Within HSE06+D3(BJ)-ATM, Mg4As2O9 in P-3 (ordered P-3 structure with 67% unlike-atom pairs) (remark: doubtful: it includes the strain energy of another functional's geometry) is found to have an energy relative to the P-3c1 ordering with 50% unlike pairs of 69.73 meV/atom.